Simulation summary

bare Cu(111) versus 4H-SiC(0001), with one OH on each top Si atom, initial uptake of methoxo(methyl)bis(methylcyclopentadienyl)hafnium with no inhibitor, under 10 Pa of precursor by transition-state theory on optB88-vdW//r2SCAN+rVV10 (no better than guessing on published processes) (remark: r2SCAN+rVV10 missed its lab check on sticking probabilities; first steps on ideal surfaces, not a film's selectivity; the limits are for a further step that takes 1 s or no time; this approach missed its lab check on selectivity; uptake on Cu(111) may be too high; uptake on hydroxylated SiC may be too low) -> lower bound on log₁₀(r_Cu(111)/r_SiC) for hydroxylated SiC at 150 °C 0.7, lower bound on log₁₀(r_Cu(111)/r_SiC) for hydroxylated SiC at 250 °C 0.8, lower bound on log₁₀(r_Cu(111)/r_SiC) for hydroxylated SiC at 350 °C 0.8, upper limit of the base-10 logarithm of the rate of uptake on Cu(111) relative to that on hydroxylated SiC at 150 °C 8.9, upper limit of the base-10 logarithm of the rate of uptake on Cu(111) relative to that on hydroxylated SiC at 250 °C 7.4, upper limit of the base-10 logarithm of the rate of uptake on Cu(111) relative to that on hydroxylated SiC at 350 °C 6.4